Calculated properties

With hybrid DFT (HSE06), we obtain for the tin-tin pair (Sn_Hf–Sn_Hf) in m-hafnia (charge -1, spin 1/2, about C1 symmetry, nucleus: Hf with 7 O at 2.06 to 2.24 Å, 4.0 Å from the atom with the most spin) (remark: this charge is never the stable one) a local spin population from Voronoi analysis of 0.008 electrons and an atomic d spin population ρd (PAW sphere) of 0.006 electrons.
With PBEsol on HSE06 geometries, we obtain for the zirconium-hydrogen pair (Zr_Al–H_i) in aluminum nitride (charge +1, spin 1/2, about Cs symmetry, nucleus: Al with 4 N at 1.88 to 1.90 Å, 3.63 Å from the atom with the most spin) (remark: this charge is never the stable one) a local spin population from Voronoi analysis of 0.005 electrons.